A surface Pt atom (bonded to H and 9 Pt; level with the adsorbate-free surface's top heavy atom; one of 4 alike) beside reacted SiH3(NiPr2) (split into C6H14NSi (on Pt) and 3 × H (on Pt)) on bare Pt(111) slab (at a coverage of 0.94/nm²) was studied in r²SCAN+rVV10 (remark: other products may be lower), where its bond length d(Pt-H) equals 1.85 Å, its shortest Pt-Pt bond distance equals 2.73 Å and its largest bond length d(Pt–Pt) equals 2.89 Å.